NiMnTeS in R3m, 300 K by r²SCAN+rVV10 → median phonon MFP for thermal transport 34 nm, median vg of heat-carrying phonons 1.9 km s⁻¹, median relaxation time τ of the heat carriers 18 ps
Sb2O(SO4)(TeO3) in P-1, conduction electrons by HSE06 with spin–orbit coupling → thermopower S with 1e+18 carriers/cm³ at 900 K -744 μV K⁻¹, thermopower S with 1e+19 carriers/cm³ at 900 K -545 μV K⁻¹, thermopower S with 1e+20 carriers/cm³ at 900 K -347 μV K⁻¹, thermopower S with 1e+21 carriers/cm³ at 900 K -148 μV K⁻¹